Computed values

1. trigonal Pt₆SSe₅Te₆ (P31m): DFT-r2SCAN (remark: doubtful: it includes the strain energy of another functional's geometry) energy of mixing from PtSTe and PtSeTe in the P-3m1 structure 0.284 meV/atom